First-principles data

With rev-vdW-DF2, we obtain for a sheet of SnCdSSe (R3m) (3 ML) (remark: doubtful) an electron affinity of 4.58 eV.

Calculations on the (11-20) facet of ordered InP0.5Sb0.5 (R3m) (6.7 Å thick) with PBE yield an electron affinity of 4.41 eV.

With LDA, we obtain for the (10-10) facet of wurtzite AlP (6.6 Å thick) an electron affinity of 4.18 eV.

With rSCAN, we obtain for the (11-20) facet of AlBN2 (R3m) (5.7 Å thick) an electron affinity of 2.45 eV.

With PBE, we obtain for the (010) facet of GeZrO4 (Cmmm) (10.0 Å thick) an electron affinity of 6.32 eV.

With RPBE, we obtain for the (110) facet of SiCO4 (C2221) (13.5 Å thick) an electron affinity of 4.93 eV.

Calculations on the (11-20) facet of ordered Mg0.5Hg0.5S0.75Se0.25 (R3m) (10.5 Å thick) with PBE yield an electron affinity of 4.53 eV.

Calculations on the (100) surface of GaAl2SbAs2 (I-4m2) (8.4 Å film) with RPBE yield an electron affinity of 3.77 eV.

With LAK, we obtain for the (11-20) surface of layered LiCoO2 (R-3m) (5.6 Å film) an electron affinity of 4.26 eV.

With WC, we obtain for the (100) facet of lanthanum aluminum oxide LaAlO3 (I4/mcm) (5.4 Å thick) an electron affinity of 1.88 eV.

With PBEsol, we obtain for the (11-20) facet of SnGe4Si (P3m1) (hydrogen-terminated film, 8.2 Å thick) an electron affinity of 3.56 eV.

Calculations on the (100) facet of Al3PAs2 (I-4m2) (8.0 Å thick) with PBE yield an electron affinity of 4.25 eV.